Calculated properties

formula & symmetry & system & functional & remark & result \\
\hline
GaN, layered hexagonal structure, planar layers (constrained) & - & pinned to the wurtzite polymorph's (0001) surface mesh, biaxial in-plane strain of -2% & HSE06 on r2SCAN+rVV10 geometries & not checked against measurements & highest occupied eigenvalue with the wurtzite film's set to zero (anion alignment) -0.20 eV; conduction band offset (this phase's CBM minus the wurtzite film's, aligned on the anions) 0.22 eV \\
SnO2 (P42/mnm) with F on 1.04% of the O sites (5.7×10²⁰ cm⁻³) & - & periodic array of neutral dopants, at the undoped r2SCAN lattice, no spin-orbit coupling & TASK on r2SCAN geometries & the same calculation in HSE06 missed its lab check & calculated bandgap shift of the undoped host with the same number of added electrons and a uniform compensating background -0.010 eV; shift of the absorption edge to higher energy in the dopant-free host with the same number of extra electrons in jellium 0.949 eV; optical effective mass for the same electron doping modelled by a uniform neutralising background instead of dopants 0.357 m₀; unscreened plasma frequency of the undoped host with the same number of electrons in a jellium background 1.49 eV \\
amorphous InGaZnO4 & - & O atom (neighbours Ga at 1.83 Å (which has 4 O), Zn at 1.93 Å (4 O), Zn at 1.98 Å (5 O); 3.64 Å from the defect) at an O vacancy holding one H (charge -1; as H on metal; the missing O was bonded to 1 In, 1 Ga and 1 Zn; nearest metals Ga at 1.4 Å, In at 1.7 Å, Zn at 2.2 Å, Zn at 3.3 Å and In at 3.5 Å) & DFT (r2SCAN) & such values missed their lab check; a learned potential made the glass; metals trap two of the electrons, and in HSE06 such forms are almost never as stable as charge +1 & electric quadrupole coupling constant C_Q of the O-17 nucleus 4.47 MHz; η (EFG) 0.36 \\
Ru & P6$_{3}$/mmc & Ni solute–vacancy exchange jump into a neighboring Ru site, migration path of 2.7 Å, initial-to-final site vector (1, 1, 0) in crystal coordinates & LAK + a wind-force scattering model & the same calculation in r2SCAN missed its lab check; its sign is often wrong in transition metals & electromigration wind-force coefficient K, Z*$_{wind}$ × ρ, with j parallel to the jump vector (negative = force in the direction of electron flow) -24 μΩ·cm \\
wurtzite Al$_{0.75}$Sc$_{0.25}$N doped with Si (6.25% of cation sites), charge-compensated by cation vacancies (2.08% of cation sites) & - & (0001) film, +1% biaxial strain, one Al$_{32}$Sc$_{12}$Si$_{3}$N$_{48}$ SQS & DFT (PBEsol) & the same calculation in r2SCAN+rVV10 missed its lab check & k_t² 23.6 % \\
oxygen atom transfer between MoOF$_{4}$ and CO to give MoF$_{4}$ and CO$_{2}$ in the gas phase & - & - & r2SCAN-D4//ωB97X-D3(BJ) & the same calculation in ωB97M-V missed its lab check on transition metals' reaction enthalpies & ΔH$_{rxn}$ at 298 K 53.2 kJ mol⁻¹ \\
(110) face of silicon in which every outermost atom carries one hydrogen atom & - & reaction Si-H* + SiMe3(NMe2) → Si-SiMe3* + HNMe2 (SiMe3(NMe2) = (dimethylamino)trimethylsilane), slab cell with a surface area of 1.25 nm² & optB88-vdW//r2SCAN+rVV10 & r2SCAN+rVV10 missed its lab check on barriers; a higher saddle may lie on the way; the saddle covers only part of the step & energy barrier with respect to the adsorbed state 1.65 eV; saddle-point energy relative to the isolated reactants 1.05 eV \\
amorphous InZnO_x (In/Zn = 1/3) & - & O atom (bonded to 1 In and 3 Zn; 3.04 Å from the defect) at interstitial H (charge -1; as a hydroxyl; nearest metals Zn at 2.2 Å, Zn at 2.4 Å, Zn at 2.4 Å, Zn at 2.4 Å and Zn at 2.4 Å) & DFT (r2SCAN) & not checked against measurements; a learned potential made the glass; it may ionize in a larger cell; metals trap two of the electrons, and in HSE06 such forms are almost never as stable as charge +1; without the cell's charged background, about 0.2 eV higher per unit of positive charge; with the core hole its sign may differ & initial-state chemical shift of the O 1s binding energy from its mean in the defect-free film 0.29 eV; O 1s binding energy shift in the initial-state approximation, relative to the same atom without the defect -0.04 eV \\
Cl in place of one Cu atom 1.8 Å below the Cu(100) surface & - & - & RPBE on rescaled rev-vdW-DF2 geometries & the same calculation in rev-vdW-DF2 missed its lab check on pure metals; metastable, as the impurity lies over 1 eV lower away from the site & formation energy of substitutional Cl on the Cu site relative to HCl(g) − 1/2 H$_{2}$(g) and Cu(s) 2.69 eV; energy change on moving the impurity to this site from an equivalent site 5.4 Å below the surface 0.10 eV \\
stepped Si(001)-(2×1) with rebonded SB steps, H-terminated except at the reaction site & - & reaction Si2H6(g) → Si2H5* + H* (dissociative adsorption) at two neighbouring rebonded atoms at a step's foot (bare Ge and bare Ge), lateral cell area of 4.73 nm² & r2SCAN+rVV10 & - & zero-point energy correction to the activation energy from the adsorbed state -0.02 eV; ΔZPE of the transition state relative to the separated reactants -0.02 eV; zero-point energy correction to the adsorption energy before reaction 0.00 eV; zero-point energy correction to the reaction energy from the separated reactants to the product 0.03 eV \\
reaction TiCpCl2* → TiCl2* + (Cp)* on Al-terminated Al3Ti(110) & - & - & harmonic transition-state theory on r2SCAN+rVV10//rev-vdW-DF2 & the same calculation in rev-vdW-DF2 missed its lab check on barriers; DFT didn't follow the whole path; an earlier saddle may be higher & log10 of the reverse reaction rate per site in s⁻¹ at unit coverages and 300 °C 7.2 \\
TiN(111), with a full layer of O in the places of the next N, and H on one O in three & - & reaction O-H* + MoCl5 → O-MoCl4* + HCl at a full inhibitor layer of trimethoxy(propyl)silane (bound by Si(nPr)(OMe)3 + H* → SiC5H13O2* + CH4O; 1.8 per nm²), less one molecule per cell,, 1.62 nm² cell, gas at 10 Pa & transition-state theory on rev-vdW-DF2//r2SCAN+rVV10 & not checked against measurements; each molecule is taken to wait as the bound ion; the adsorbed precursor is ionized, so this holds only at about one per cell; with estimated vibrations & log10 of the site-normalised net rate (s⁻¹) at 250 °C, parallel reactions not considered 3.0; log10 of the site-normalised net rate (s⁻¹) at 400 °C, parallel reactions not considered 4.1; log10 of the site-normalised net rate (s⁻¹) at 550 °C, parallel reactions not considered 4.0 \\
the aqueous reaction HBr + InCl2(AsH2)(H2O) → AsH3 + InBrCl2(H2O) & - & undissociated molecules at 1 mol/L in pure water, no explicit solvent & PBE0-D3(BJ)/SMD//B3LYP-D4 & checked against only a few measurements & reaction free energy at 25 °C -38.6 kJ mol⁻¹ \\
the intrinsic stacking fault on (111) in a random fcc Ir0.667Ru0.333 alloy & - & without segregation & DFT (r2SCAN) & rough & fault-normal dilatation -0.03 Å \\
BN & F-43m & substitutional Y solute on the B site at a coherent (111) twin boundary, twinned by rotation, not reflection, net charge 0 & PBEsol on r2SCAN geometries & not checked against measurements & segregation energy at the site closest to the fault plane (negative = bound) -0.136 eV; ΔE$_{seg}$ (most favorable site near the fault, negative = segregation favored) -0.740 eV \\
Rh & Fm-3m & S trapped at a vacancy, S next to 8 Rh, including the vacancy's formation, S taken from H2S with release of H2 & RPBE on rescaled r2SCAN geometries & not checked against measurements & energy of solution ΔE$_{sol}$ (ZPE not included) 1.43 eV; E$_{sol}$ incl. r2SCAN ZPE 1.33 eV \\
Cl on O's site in amorphous Ga2O3 & - & mean over sites & DD-PBE0 & a learned potential made the glass; not checked against measurements & transition level ε(−1/+1) measured down from the CBM 0.58 eV \\
adsorbate-free Mo(110) & - & reaction WCl4* → WCl3* + Cl* (further dissociation; following WCl5 → WCl4* + Cl*; the grafted W is bonded to four Mo of the surface), lateral cell area of 1.12 nm² & transition-state theory on RPBE//r2SCAN+rVV10 & not checked against measurements & base-10 logarithm of the barrier-crossing rate constant in s⁻¹ at 100 °C 9.2; base-10 logarithm of the barrier-crossing rate constant in s⁻¹ at 200 °C 9.8; base-10 logarithm of the barrier-crossing rate constant in s⁻¹ at 300 °C 10.3; base-10 logarithm of the barrier-crossing rate constant in s⁻¹ at 400 °C 10.5 \\
reaction As(SiH$_{3}$)$_{3}$(g) → As(SiH$_{3}$)$_{2}$(g) + SiH$_{3}$(g) & - & - & r2SCAN-D4//ωB97X-D3(BJ) & not checked against measurements & ΔE$_{diss}$(0 K) 2.71 eV \\
isolated neutral Os–Pt diatomic system & - & lowest-energy state found, with respect to the isolated atoms & scalar-relativistic PBE0 & not checked against measurements & interaction energy at a separation of 1 Å 310.0 eV \\
isolated Ru adatom on one Pt layer pseudomorphic with W(110) & - & - & DFT (PBEsol) & not checked against measurements; the added element's arrangement is assumed & hopping barrier along the easiest diffusion direction 0.644 eV \\
PtSi & Pnma & (201) surface, outer planes as cut: Pt/Si/Si/Pt at depths of 0.0/0.3/0.6/0.9 Å, axes: 5.7 × 3.6 × 6.0 Å & RPBE//rev-vdW-DF2 & not checked against measurements & surface formation energy 1.27 J/m² \\
5-layer stack of GaSe in AbbA BccB CaaC AbbA BccB stacking & - & sites labeled bottom to top, uppercase for anions and lowercase for cations & rev-vdW-DF2 with spin-orbit coupling & not checked against measurements & VBM energy at 0.07 of the way from Γ to K, with the vacuum level above the slab set to zero -5.396 eV; VBM weight on layer 1 from the bottom 8 %; VBM weight on layer 2 from the bottom 21 %; VBM weight on layer 3 from the bottom 31 %; VBM weight on layer 4 from the bottom 27 %; VBM weight on layer 5 from the bottom 12 % \\
bixbyite In2O3 & Ia-3 & interstitial Zn, charge +2, no free-carrier scattering, 1e20 defects/cm³ & PBEsol (partly with r2SCAN force constants) + T-matrix and Boltzmann transport & the same calculation in r2SCAN missed its lab check on dopants that give free carriers; the defect's scattering is probably a little low & phonon thermal conductivity at 200 K 12.2 W m-1 K-1; phonon thermal conductivity at 400 K 6.72 W m-1 K-1; phonon thermal conductivity at 600 K 4.89 W m-1 K-1 \\